First-principles data

formula & case & method & Bader charge of the reacting Sn atom at the transition state [e] & Bader charge of the reacting Cl atom at the transition state [e] & Bader charge of the reacting Sb atom at the transition state [e] & Bader charge of the reacting Si atom at the transition state [e] \\
\hline
OH-terminated α-cristobalite SiO2(101), 4.9 single SiOH/nm² & reaction O-SnCl* + Sb(SiMe3)3 → O-Sn(Sb(SiMe3)2)* + SiMe3Cl (ligand swap with a co-reactant; following O-H* + SnCl2 → O-SnCl* + HCl; the grafted Sn is bonded to one O and one OH of the surface), 1.63 nm² slab cell & r2SCAN+rVV10 & 1.14 & -0.70 & -0.54 & 2.61 \\